Simulation summary

GdLuO$_3$ (gadolinium lutetium oxide) [Pnma, No. 62], (001) surface plane, terminated by 2 O over O, from the bulk band edges by r2SCAN -> ionization potential 5.55 eV
smirnite (Bi$_2$O$_5$Te), Te vacancy by r2SCAN+rVV10 with HSE06 band edges (remark: further charges may be stable) -> spectral width of the emission at T = 300 K (h⁺ capture, initial q = -2) 0.55 eV
SrZn2As2 [P-3m1], Li on Sr's site, in the growth that favours it most by r2SCAN with HSE06 band edges -> formation energy (E$_F$ = E$_g$/2) -0.11 eV
Mg$_4$TeSe$_2$S [P$\bar{4}$m2, No. 115], (100) surface plane, terminated by Mg$_2$Se$_2$ over Mg$_2$TeS, from the bulk band edges by HSE06 -> E$_{vac}$ − E$_{CBM}$ 3.14 eV